vacant oxygen site near the boundary between the HfO$_2$ overlayer and gallium-terminated GaAs(001), 2.3 Å into the amorphous HfO2 from interface 2, the lower cation-terminated (001) face of GaAs against HfO2, at a site bonded to 3 Hf by DFT-r2SCAN (remark: one site in one model; one charge is only metastable; the defect moves or rebonds away from this site; a charge may be bound only by the small cell; the same calculation in HSE06 missed its lab check) -> trap energy E$_T$ − E$_V$ for the +1/0 transition, with respect to the GaAs valence band 1.06 eV
2 F at a regular As–As bond near the interface of Al$_2$O$_3$ on GaAs(001) with an As-terminated surface, at a depth of 1.0 Å in GaAs, measured from interface 1 between its upper As-terminated (001) face and Al$_2$O$_3$ by HISS (remark: one site in one model; one charge is only metastable; the passivant doesn't stay bonded at the defect; the defect moves or rebonds away from this site; the same calculation in HSE06 missed its lab check) -> trap energy E$_T$ − E$_V$ for the 0/-2 transition, with respect to the GaAs valence band -0.56 eV, trap energy E$_T$ − E$_V$ for the -1/-2 transition, with respect to the GaAs valence band -1.73 eV